First-principles data

We ran PET-OMat-S (machine-learned potential) on K3In2Br5 (space group I4/mmm) (remark: without LO-TO splitting) and found that its ω_max(Γ) is 127 cm⁻¹.
We ran EAM (force field) on PtNi3Al6 (space group P3m1) (remark: without LO-TO splitting) and found that its ω_max(Γ) is 340 cm⁻¹.